Simulation summary

| Formula | Symmetry | Case | Method | Remark | Result |
|---|---|---|---|---|---|
| PTaO4 | Cmmm | +3% uniaxial strain along [010], other dimensions held | DFT-r2SCAN | - | calculated Eg 0.00 eV |
| MgHgO2 | P3m1 | - | DFT-PBE | without LO-TO splitting | highest optical phonon frequency at Γ 548 cm⁻¹ |
| TaNbC2 | P3m1 | - | PET-OMAD-S (machine-learned potential) | - | formation energy per atom -0.66 eV per atom |
| cubic BaTiO3 | Pm-3m | +1% uniaxial strain along [110] | GLLB-SC | doubtful | harmonic average of the effective mass of holes over crystal directions 1.615 mₑ |
| cubic CsPbBr3 | Pm-3m | - | PET-OMat-S (machine-learned potential) | - | formation energy per atom -1.44 eV per atom |
| TaRuC2 | P-6m2 | at 3 GPa | DFT-PBE | - | V/N 10.5 Å^3/atom |
| In2Ga2SSe3 | - | sheet, -1.5% biaxial strain in its plane | HSE06@PBE | - | calculated Eg 2.77 eV |
| Zn2SSe | P3m1 | P3m1 order with 25% unlike pairs | PET-OMat-S (machine-learned potential) | - | V/N 21.9 Å^3/atom |